Computed values

Formula	System	Theory	Remark	Result
hydroxyl-terminated wurtzite ZnO(0001) with bridging OH at a surface density of 5.6 nm⁻²	surface Zn atom (bonded to 3 O, and to S of the adsorbate; 1.2 Å below the adsorbate-free surface's top heavy atom) beside the adsorbed product of the step OH* + H2S → SH* + H2O, surface concentration Γ = 0.92 nm⁻²	PBEsol ΔSCF on r2SCAN+rVV10 geometries	its lab check passed, but had no case like this; the slab has an unscreened polarization field; the slab's own field lowers the top's lines by roughly 0.2 eV against the substrate's; its calibration, in a metal, may not carry over; the product may have lower forms	E_B(Zn 2p3/2) (adsorbate-free surface E_vac = 0, calibrated to one experimental line) 1023.95 eV
O-precovered Ru(0001) (0.25 ML, hcp sites, 2×2)	Zn atom (in C2H5Zn; bonded to C, and to 3 Ru of the surface) of reacted ZnEt2 (split into C2H5Zn (on Ru) and C2H5 (on Ru)), surface concentration Γ = 0.57 nm⁻²	RPBE ΔSCF on r2SCAN+rVV10 geometries	its lab check passed, but had no case like this; its calibration, in a metal, may not carry over; other products may be lower	Zn 2p3/2 core-level binding energy (CLBE, Fermi-level reference, aligned to one measured peak) 1021.15 eV
clean W(110) surface	Zn atom (bonded to 4 W of the surface) of the adsorbed product of the step ZnEt* → Zn* + Et* (earlier: ZnEt2 dissociates at its bond to Et), surface concentration Γ = 0.88 nm⁻²	r2SCAN ΔSCF on r2SCAN+rVV10 geometries	its lab check passed, but had no case like this; its calibration, in a metal, may not carry over; the product may have lower forms	Zn 2p3/2 core-level binding energy (CLBE, Fermi-level reference, aligned to one measured peak) 1021.03 eV
Si(100)-(2×1), with one Cl on each dimer atom	Zn atom (in CH3Zn; bonded to C, and to Cl of the surface) of reacted ZnMe2 (split into CH3ClZn (with Cl from the slab, with no bond to the surface) and CH3 (on Si)), coverage 0.85 per nm²	PBEsol ΔSCF on r2SCAN+rVV10 geometries	its lab check passed, but had no case like this; its calibration, in a metal, may not carry over; other products may be lower	E_B(Zn 2p3/2) (adsorbate-free surface E_vac = 0, calibrated to one experimental line) 1028.39 eV